formula, symmetry, case, theory, result
Li3PrSb2(10-10) surface, P-3m1, thickness t = 3.9 Å, PBEsol, D(E) averaged from about 0.2 eV below to about 0.2 eV above EF 1.502 states/eV per atom; spin polarisation in the vicinity of the Fermi level 87.14 %; largest local spin magnetic moment μ_spin 2.153 Bohr magnetons
LaYPt2, Amm2, "(010) surface, 11.5 Å film", HSE06, D(E) averaged from about 0.2 eV below to about 0.2 eV above EF 0.640 states/eV per atom